At the r²SCAN level, H at the Ir/TaN coincidence phase boundary, (111) plane of Ir against the N-terminated (0001) plane of WC-type TaN (one solute atom per 1.02 nm², matched at 16:13 surface cells, rotated by 13.9°, TaN strained by 2.7% and 2.7%) (remark: not checked against measurements; an idealized interface, with no sites tried inside the TaN) shows a lowest segregation energy, referenced to an interstitial site in bulk Ir (negative values favour segregation) of -1.48 eV.